Q: What does r2SCANh give for GeSSe (C2)?
A: The calculated largest spacing between adjacent energy levels near the Fermi level is 2.551 eV and the calculated ε(lowest unoccupied) − ε(highest occupied) is 2.551 eV.

Task: estimate the PBEsol result for tetragonal HfZr₃O₈ (#121).
Answer: calculated largest spacing between adjacent energy levels near the Fermi level 4.072 eV and calculated ε(lowest unoccupied) − ε(highest occupied) 4.072 eV

In experiments on Bi2Ti4O11 (monoclinic, C2/c), the optical gap is 3.24 eV (powder, UV-Vis diffuse reflectance).
Task: estimate the r2SCAN result for β-bismuth tetratitanate.
Answer: calculated largest spacing between adjacent energy levels near the Fermi level 2.478 eV and calculated ε(lowest unoccupied) − ε(highest occupied) 2.478 eV

In experiments on Si0.5Ge0.5 (alloy, amorphous), the optical gap is 1.43 eV (film, hydrogenated a-Si,Ge:H, about 50 at.% Ge, magnetron sputtered, Tauc plot).
Task: estimate the PBEsol result for rhombohedral SiGe (#160) (+0.5% biaxial strain in the (0001) plane ({111} of the parent cubic lattice)).
Answer: calculated largest spacing between adjacent energy levels near the Fermi level 0.350 eV and calculated ε(lowest unoccupied) − ε(highest occupied) 0.350 eV

Task: estimate the r2SCAN result for Ge replacing Ga (next to 1 As and 3 P) in orthorhombic Ga₄AlP₃As₂ (#44) (x_Ge = 12.5%).
Answer: calculated largest spacing between adjacent energy levels near the Fermi level 1.078 eV and calculated ε(lowest unoccupied) − ε(highest occupied) 0.000 eV

Task: estimate the HSE06@PBE result for O replacing Cl in orthorhombic CsHClF (#46) (1/8 substitution) (remark: doubtful).
Answer: calculated largest spacing between adjacent energy levels near the Fermi level 3.610 eV

Q: What does PBEsol give for Cl substituting for O in Cs3CuO (P63/mmc) (1 in 6)?
A: The calculated largest spacing between adjacent energy levels near the Fermi level is 1.656 eV and the calculated ε(lowest unoccupied) − ε(highest occupied) is 0.000 eV.

Task: estimate the PBEsol result for trigonal Na₁₄Mn₂O₉ (#147).
Answer: calculated largest spacing between adjacent energy levels near the Fermi level 0.390 eV and calculated ε(lowest unoccupied) − ε(highest occupied) 0.000 eV

Q: What does HSE06 give for rhombohedral KLaTe₂ (#166)?
A: The calculated largest spacing between adjacent energy levels near the Fermi level is 2.500 eV and the calculated ε(lowest unoccupied) − ε(highest occupied) is 2.500 eV.

Q: What does PBEsol give for a neutral vacant Ba site (site 1 of 2) in trigonal barium iodide (#157) (27-atom supercell)?
A: The calculated largest spacing between adjacent energy levels near the Fermi level is 2.716 eV and the calculated ε(lowest unoccupied) − ε(highest occupied) is 0.000 eV.

Task: estimate the PBEsol result for Nb replacing Mo in molybdenite (molybdenum disulphide) (#194) (1/8 substitution).
Answer: calculated largest spacing between adjacent energy levels near the Fermi level 0.527 eV and calculated ε(lowest unoccupied) − ε(highest occupied) 0.000 eV

Task: estimate the r2SCAN+rVV10 result for monoclinic SnGeSb₄Te₈ (#12).
Answer: calculated largest spacing between adjacent energy levels near the Fermi level 0.327 eV and calculated ε(lowest unoccupied) − ε(highest occupied) 0.327 eV

Task: estimate the PBE0@PBE result for monoclinic Ga₂Al₃P₄As (#8).
Answer: calculated largest spacing between adjacent energy levels near the Fermi level 2.502 eV and calculated ε(lowest unoccupied) − ε(highest occupied) 2.502 eV

Q: What does revPBE+D3(BJ) give for hexagonal Al₂SeS (#187)?
A: The calculated largest spacing between adjacent energy levels near the Fermi level is 1.161 eV and the calculated ε(lowest unoccupied) − ε(highest occupied) is 1.161 eV.

Task: estimate the PBE0@PBE result for F replacing O (site 1 of 2) in tetragonal Cs₃TaO₈ (#121) (1/16 substitution) (remark: doubtful).
Answer: calculated largest spacing between adjacent energy levels near the Fermi level 3.381 eV

Experimentally, LiTaO3 (R3c) has a band gap of 4.8 eV.
Task: estimate the PBEsol result for LiNbO3-type lithium tantalate.
Answer: calculated largest spacing between adjacent energy levels near the Fermi level 3.820 eV and calculated ε(lowest unoccupied) − ε(highest occupied) 3.820 eV